| compound | symmetry | functional | energy of formation [eV per atom] | experiment |
|---|---|---|---|---|
| manganous ferrite | R3m | HSE | -1.82 | MnFe2O4 (spinel, Fd-3m): formation enthalpy = -292.8 kcal/mol (298 K, galvanic cell EMF) |
| Cs1 Na1 O1 | R-3m | vdW-DF3-opt2 | -1.25 | - |
| Bi2 Cs1 | P6_3/mmc | GGA-PBE | -0.28 | - |
| CaNbVO6 | Cm | r²SCAN | -2.95 | - |
| Al1 Li2 Rh1 | F-43m | r²SCAN | -0.48 | - |
| Al2 Co5 Mn3 | I4/m | r²SCAN | -0.31 | - |
| Cu1 Ge1 Mg1 O4 | Imma | r²SCAN | -1.85 | - |
| Ge1 Na1 Rh1 | I-42m | r²SCAN | -0.44 | - |